CaMn₄Al₆Si₂ (Immm, no. 71), double counting: fixed, bands: pbesol, kelvin: 600 | PBEsol+DMFT at 600 K with a fixed double counting, paramagnetic | energy gap from paramagnetic DMFT 0.0 eV | DMFT quasiparticle mass enhancement m*/mb 3.20 | DMFT electronic specific heat coefficient per formula unit 74.9 mJ/(mol K²) | largest screened local moment along one axis from paramagnetic DMFT 1.66 Bohr magnetons | largest instantaneous local magnetic moment along one axis from DMFT 2.47 Bohr magnetons
FeRuSi₂ (P2₁, no. 4), double counting: fixed, bands: pbesol, kelvin: 600 | PBEsol+DMFT at 600 K with a fixed double counting, paramagnetic | energy gap from paramagnetic DMFT 0.0 eV | largest screened local moment along one axis from paramagnetic DMFT 0.60 Bohr magnetons | largest instantaneous local magnetic moment along one axis from DMFT 1.75 Bohr magnetons
Nb₄VN₆ (P6₃22, no. 182), double counting: fixed, bands: r2scan, kelvin: 600 | r2SCAN+DMFT at 600 K with a fixed double counting, paramagnetic | energy gap from paramagnetic DMFT 0.0 eV | largest screened local moment along one axis from paramagnetic DMFT 0.86 Bohr magnetons
Ta₂Co₃Ge (P6₃/mmc, no. 194), double counting: fixed, bands: pbesol, kelvin: 600 | PBEsol+DMFT at 600 K with a fixed double counting, paramagnetic | energy gap from paramagnetic DMFT 0.0 eV | DMFT quasiparticle mass enhancement m*/mb 1.23 | DMFT electronic specific heat coefficient per formula unit 18.0 mJ/(mol K²) | largest screened local moment along one axis from paramagnetic DMFT 0.16 Bohr magnetons | largest instantaneous local magnetic moment along one axis from DMFT 1.46 Bohr magnetons
Ti₃Fe₂N₂ (I4/mmm, no. 139), double counting: fixed, bands: r2scan, kelvin: 600 | r2SCAN+DMFT at 600 K with a fixed double counting, paramagnetic | energy gap from paramagnetic DMFT 0.0 eV | DMFT quasiparticle mass enhancement m*/mb 1.26 | DMFT electronic specific heat coefficient per formula unit 8.3 mJ/(mol K²) | largest screened local moment along one axis from paramagnetic DMFT 0.15 Bohr magnetons | largest instantaneous local magnetic moment along one axis from DMFT 1.62 Bohr magnetons
Ti₃Mn₄AlH (Pmmm, no. 47), double counting: fixed, bands: r2scan, kelvin: 600 | r2SCAN+DMFT at 600 K with a fixed double counting, paramagnetic | energy gap from paramagnetic DMFT 0.0 eV | largest screened local moment along one axis from paramagnetic DMFT 1.14 Bohr magnetons | largest instantaneous local magnetic moment along one axis from DMFT 2.25 Bohr magnetons
Fe3CoAl6 (P4/mmm), double counting: fixed, bands: pbesol, kelvin: 600 | PBEsol+DMFT at 600 K with a fixed double counting, paramagnetic | energy gap from paramagnetic DMFT 0.0 eV | DMFT quasiparticle mass enhancement m*/mb 1.83 | DMFT electronic specific heat coefficient per formula unit 41.7 mJ/(mol K²) | largest screened local moment along one axis from paramagnetic DMFT 0.93 Bohr magnetons | largest instantaneous local magnetic moment along one axis from DMFT 1.86 Bohr magnetons
Mn₃AlB₄ (Pmmm, no. 47), double counting: fixed, bands: pbesol, kelvin: 600 | PBEsol+DMFT at 600 K with a fixed double counting, paramagnetic | energy gap from paramagnetic DMFT 0.0 eV | largest screened local moment along one axis from paramagnetic DMFT 1.53 Bohr magnetons | largest instantaneous local magnetic moment along one axis from DMFT 2.35 Bohr magnetons
TiNbFe₄Sn₂ (P4/mmm, no. 123), double counting: fixed, bands: r2scan, kelvin: 600 | r2SCAN+DMFT at 600 K with a fixed double counting, paramagnetic | energy gap from paramagnetic DMFT 0.0 eV | largest screened local moment along one axis from paramagnetic DMFT 0.61 Bohr magnetons | largest instantaneous local magnetic moment along one axis from DMFT 1.78 Bohr magnetons
Ti₃MnRu₂O (Fd-3m, no. 227), double counting: fixed, bands: pbesol, kelvin: 600 | PBEsol+DMFT at 600 K with a fixed double counting, paramagnetic | energy gap from paramagnetic DMFT 0.0 eV | long-time local moment from DMFT 2.51 Bohr magnetons | DMFT instantaneous local magnetic moment 2.97 Bohr magnetons
CoNi₂Be₃ (P-3m1, no. 164), double counting: fixed, bands: r2scan, kelvin: 600 | r2SCAN+DMFT at 600 K with a fixed double counting, paramagnetic | energy gap from paramagnetic DMFT 0.0 eV | DMFT quasiparticle mass enhancement m*/mb 1.33 | DMFT electronic specific heat coefficient per formula unit 4.4 mJ/(mol K²) | largest screened local moment along one axis from paramagnetic DMFT 0.08 Bohr magnetons | largest instantaneous local magnetic moment along one axis from DMFT 1.24 Bohr magnetons
FePdSi (Pnma, no. 62), double counting: fixed, bands: pbesol, kelvin: 600 | PBEsol+DMFT at 600 K with a fixed double counting, paramagnetic | energy gap from paramagnetic DMFT 0.0 eV | DMFT quasiparticle mass enhancement m*/mb 3.25 | DMFT electronic specific heat coefficient per formula unit 35.4 mJ/(mol K²) | largest screened local moment along one axis from paramagnetic DMFT 1.28 Bohr magnetons | largest instantaneous local magnetic moment along one axis from DMFT 2.04 Bohr magnetons